According to PBEsol, Hf2MoPtSi2 in Pmn21 has a Debye temperature from elastic constants of 359.8 K.